DFT results

Q: What does r²SCAN give for a statistically disordered mixed crystal of Co<sub>21</sub>Ga<sub>0.5</sub>Hf<sub>1.5</sub>B<sub>6</sub> [Fm-3m, cubic]?
A: The mixing energy per atom (ΔE<sub>mix</sub>) is -0.2 meV/atom, the Ω (regular solution model) is -0.013 eV per shared site, the net spin moment m<sub>s</sub> is 0.95 μB/atom, the mass per unit volume is 9.22 g/cm³ and the volume in excess of the Vegard's law prediction is 0.1 %.

Task: estimate the r²SCAN result for a random alloy of Cr0.75Mo0.25 [Im-3m].
Answer: mixing energy per atom (ΔE<sub>mix</sub>) 91.0 meV/atom, Ω (regular solution model) 0.485 eV per shared site, mass per unit volume 7.66 g/cm³ and volume in excess of the Vegard's law prediction 0.3 %

Task: estimate the r²SCAN result for a statistically disordered mixed crystal of Cu<sub>2</sub>Zn<sub>0.25</sub>Co<sub>0.75</sub>GeS<sub>4</sub> [I-42m, tetragonal].
Answer: mixing energy per atom (ΔE<sub>mix</sub>) 0.1 meV/atom, Ω (regular solution model) 0.002 eV per shared site, net spin moment m<sub>s</sub> 0.00 μB/atom, mass per unit volume 4.43 g/cm³ and volume in excess of the Vegard's law prediction -0.2 %

Q: What does r²SCAN give for a random alloy of Fe0.75Mn0.25B4 [Pnnm]?
A: The mixing energy per atom (ΔE<sub>mix</sub>) is 3.1 meV/atom, the Ω (regular solution model) is 0.084 eV per shared site, the net spin moment m<sub>s</sub> is 0.04 μB/atom, the mass per unit volume is 4.60 g/cm³ and the volume in excess of the Vegard's law prediction is 0.1 %.

Q: What does r2SCAN+rVV10 give for a statistically disordered mixed crystal of V<sub>0.762</sub>Ti<sub>0.238</sub>Te<sub>2</sub> [C2/m, monoclinic]?
A: The mixing energy per atom (ΔE<sub>mix</sub>) is -3.9 meV/atom, the Ω (regular solution model) is -0.065 eV per shared site, the net spin moment m<sub>s</sub> is 0.37 μB/atom, the mass per unit volume is 6.44 g/cm³ and the volume in excess of the Vegard's law prediction is 0.1 %.

Task: estimate the r²SCAN result for a statistically disordered mixed crystal of (Lu<sub>0.25</sub>Sc<sub>0.75</sub>)<sub>2</sub>Si<sub>2</sub>O<sub>7</sub> [C2/m, monoclinic].
Answer: mixing energy per atom (ΔE<sub>mix</sub>) 3.0 meV/atom, Ω (regular solution model) 0.087 eV per shared site, mass per unit volume 4.15 g/cm³ and volume in excess of the Vegard's law prediction -0.1 %

Task: estimate the r²SCAN result for a statistically disordered mixed crystal of AgGa<sub>0.367</sub>Al<sub>0.633</sub>O<sub>2</sub> [R-3m, rhombohedral].
Answer: mixing energy per atom (ΔE<sub>mix</sub>) 4.5 meV/atom, Ω (regular solution model) 0.078 eV per shared site, mass per unit volume 6.67 g/cm³ and volume in excess of the Vegard's law prediction 0.0 %

Q: What does r²SCAN give for a random alloy of Ba0.5Sr0.5Cu2O2 [I41/amd]?
A: The mixing energy per atom (ΔE<sub>mix</sub>) is 2.4 meV/atom, the Ω (regular solution model) is 0.049 eV per shared site, the mass per unit volume is 5.81 g/cm³ and the volume in excess of the Vegard's law prediction is 0.0 %.